Calculated properties

* HfZrO4 (Pc), W on Hf's site next to interstitial H, net spin 1 μB at charge +2 and 2 μB at charge +1, in a metastable form at charge +2: HISS (remark: the pair isn't bound at some charges; the host also self-traps holes; such values missed their lab check) emission linewidth at 0 K for hole capture by the +1 charge state 0.58 eV
* diamond cubic Si (Fd-3m), Al on Si's site next to interstitial Ni, net spin 1 μB at charge 0 and 0 μB at charge -1: HISS (remark: such values missed their lab check) full width at half maximum of the emission band at 0 K for electron capture at charge 0 0.10 eV, emission linewidth at 0 K for hole capture by the -1 charge state 0.11 eV
* wurtzite AlN (P63mc), C on Al's site, net spin 1 μB at charge -2 and 0 μB at charge -3, in a metastable form at charge -2: r2SCAN (remark: one charge is never the lowest (negative U); such values missed their lab check) emission linewidth at 0 K for hole capture by the -3 charge state 0.58 eV
* baddeleyite-type hafnium(IV) oxide, missing oxygen atom paired with a scandium substitutional on hafnium, on the O site with 4 Hf neighbours at a mean 2.20 Å, net spin 1 μB at charge 0 and 0 μB at charge -1, in a metastable form at charge 0: DD-r²SCAN (remark: such values missed their lab check) full width at half maximum of the emission band at 0 K for electron capture at charge 0 0.49 eV